formula & system & theory & remark & Al 2p3/2 core-electron binding energy (CEBE) from the adsorbate-free substrate's vacuum level on a scale anchored to one measured line [eV] \\
\hline
amorphous Al2O3 bearing 7.2 OH groups per square nanometer & surface Al atom (bonded to 5 O, and to O of the adsorbate; 1.9 Å below the adsorbate-free surface's top heavy atom) beside intact adsorbed EtCOOH, areal coverage of 0.90 per square nanometer & HSE06 ΔSCF on r2SCAN+rVV10 geometries & one small patch, and a learned potential made the glass; the surface is metastable, as it has a lower form; its calibration, in a metal, may not carry over & 79.85 \\